First-principles data

According to Boltzmann equation in r2SCAN+rVV10, NiNdBr in #164 has a share of the lattice thermal conductivity that is tunnelling between modes at 300 K by the Boltzmann equation in r2SCAN of 2.00 %, a ratio of the lattice thermal conductivity in r2SCAN with dispersion forces at 300 K in the best direction to that in the worst of 6.11, a lattice thermal conductivity in its worst direction at 300 K by the Boltzmann equation in r2SCAN of 0.80 W/(m K), a mean width of the phonons, as a share of their frequency, in r2SCAN with dispersion forces at 300 K of 1.6 % and a mean lattice thermal conductivity at 300 K by the Boltzmann equation in r2SCAN of 3.51 W/(m K).
At the Boltzmann equation in r2SCAN+rVV10 level, ordered Cd₀.₇₅Zn₀.₂₅S in #215 shows a share of the lattice thermal conductivity that is tunnelling between modes at 300 K by the Boltzmann equation in r2SCAN of 2.14 %, a ratio of the best direction's lattice thermal conductivity to the worst's at 300 K by the Boltzmann equation in r2SCAN of 1.00, a lattice thermal conductivity in its worst direction at 300 K by the Boltzmann equation in r2SCAN of 9.38 W/(m K), a mean width of the phonons, as a share of their frequency, at 300 K by the Boltzmann equation in r2SCAN of 0.85 % and a mean lattice thermal conductivity at 300 K by the Boltzmann equation in r2SCAN of 9.38 W/(m K).
At the Boltzmann equation in r2SCAN level, ilmenite-type VCuO₃ in #148 shows a share of the lattice thermal conductivity that is tunnelling between modes at 300 K by the Boltzmann equation in r2SCAN of 12.71 %, a ratio of the best direction's lattice thermal conductivity to the worst's at 300 K by the Boltzmann equation in r2SCAN of 1.71, a lattice thermal conductivity in its worst direction at 300 K by the Boltzmann equation in r2SCAN of 2.76 W/(m K), a mean width of the phonons, as a share of their frequency, at 300 K by the Boltzmann equation in r2SCAN of 3.83 % and a mean lattice thermal conductivity at 300 K by the Boltzmann equation in r2SCAN of 4.07 W/(m K).
According to Boltzmann equation in r2SCAN+rVV10, ZnBaCl₄ in #52 has a share of the lattice thermal conductivity that is tunnelling between modes at 300 K by the Boltzmann equation in r2SCAN of 31.07 %, a ratio of the best direction's lattice thermal conductivity to the worst's at 300 K by the Boltzmann equation in r2SCAN of 1.49, a lattice thermal conductivity in its worst direction at 300 K by the Boltzmann equation in r2SCAN of 0.49 W/(m K), a mean width of the phonons, as a share of their frequency, at 300 K by the Boltzmann equation in r2SCAN of 5.63 % and a mean lattice thermal conductivity at 300 K by the Boltzmann equation in r2SCAN of 0.63 W/(m K).
According to Boltzmann equation in r2SCAN, wolframite TaInO₄ in #13 has a share of the lattice thermal conductivity that is tunnelling between modes at 300 K by the Boltzmann equation in r2SCAN of 2.60 %, a ratio of the best direction's lattice thermal conductivity to the worst's at 300 K by the Boltzmann equation in r2SCAN of 1.68, a lattice thermal conductivity in its worst direction at 300 K by the Boltzmann equation in r2SCAN of 9.54 W/(m K), a mean width of the phonons, as a share of their frequency, at 300 K by the Boltzmann equation in r2SCAN of 1.42 % and a mean lattice thermal conductivity in r2SCAN at 300 K of 12.8 W/(m K).
At the Boltzmann equation in r2SCAN level, TaLi₇O₆ in #146 shows a share of the lattice thermal conductivity that is tunnelling between modes at 300 K by the Boltzmann equation in r2SCAN of 19.45 %, a ratio of the lattice thermal conductivity in r2SCAN at 300 K in the best direction to that in the worst of 1.38, a lattice thermal conductivity in r2SCAN at 300 K in the worst direction of 3.36 W/(m K), a mean width of the phonons, as a share of their frequency, in r2SCAN at 300 K of 4.4 % and a mean lattice thermal conductivity at 300 K by the Boltzmann equation in r2SCAN of 3.79 W/(m K).
At the Boltzmann equation in r2SCAN level, GaCu₂BS₄ in #82 shows a share of the lattice thermal conductivity that is tunnelling between modes at 300 K by the Boltzmann equation in r2SCAN of 1.73 %, a ratio of the lattice thermal conductivity in r2SCAN at 300 K in the best direction to that in the worst of 1.06, a lattice thermal conductivity in r2SCAN at 300 K in the worst direction of 6.73 W/(m K), a mean width of the phonons, as a share of their frequency, in r2SCAN at 300 K of 1.9 % and a mean lattice thermal conductivity at 300 K by the Boltzmann equation in r2SCAN of 6.87 W/(m K).
At the Boltzmann equation in r2SCAN level, PtCa₂O₄ in #65 shows a share of the lattice thermal conductivity that is tunnelling between modes at 300 K by the Boltzmann equation in r2SCAN of 0.76 %, a ratio of the best direction's lattice thermal conductivity to the worst's at 300 K by the Boltzmann equation in r2SCAN of 3.33, a lattice thermal conductivity in its worst direction at 300 K by the Boltzmann equation in r2SCAN of 12.87 W/(m K), a mean width of the phonons, as a share of their frequency, at 300 K by the Boltzmann equation in r2SCAN of 1.03 %, a mean lattice thermal conductivity at 300 K by the Boltzmann equation in r2SCAN of 23.32 W/(m K) and a mean lattice thermal conductivity in r2SCAN at 300 K in grains of 20 nm of 7.48 W/(m K).
According to Boltzmann equation in r2SCAN, HfAsTe in #71 has a share of the lattice thermal conductivity that is tunnelling between modes at 300 K by the Boltzmann equation in r2SCAN of 0.60 % and a mean width of the phonons, as a share of their frequency, in r2SCAN at 300 K of 0.3 %.
According to Boltzmann equation in r2SCAN, Lu₂BaO₄ in #63 has a share of the lattice thermal conductivity that is tunnelling between modes at 300 K by the Boltzmann equation in r2SCAN of 4.38 %, a ratio of the best direction's lattice thermal conductivity to the worst's at 300 K by the Boltzmann equation in r2SCAN of 1.66, a lattice thermal conductivity in its worst direction at 300 K by the Boltzmann equation in r2SCAN of 6.07 W/(m K), a mean width of the phonons, as a share of their frequency, at 300 K by the Boltzmann equation in r2SCAN of 2.33 % and a mean lattice thermal conductivity in r2SCAN at 300 K of 7.48 W/(m K).
According to Boltzmann equation in r2SCAN, SnLaBO₅ in #144 has a share of the lattice thermal conductivity that is tunnelling between modes at 300 K by the Boltzmann equation in r2SCAN of 29.55 %, a ratio of the best direction's lattice thermal conductivity to the worst's at 300 K by the Boltzmann equation in r2SCAN of 1.82, a lattice thermal conductivity in r2SCAN at 300 K in the worst direction of 1.35 W/(m K), a mean width of the phonons, as a share of their frequency, at 300 K by the Boltzmann equation in r2SCAN of 3.01 % and a mean lattice thermal conductivity at 300 K by the Boltzmann equation in r2SCAN of 1.72 W/(m K).
At the Boltzmann equation in r2SCAN level, Nb₄Ca₅O₁₅ in #165 shows a share of the lattice thermal conductivity that is tunnelling between modes at 300 K by the Boltzmann equation in r2SCAN of 43.93 % and a mean width of the phonons, as a share of their frequency, at 300 K by the Boltzmann equation in r2SCAN of 4.44 %.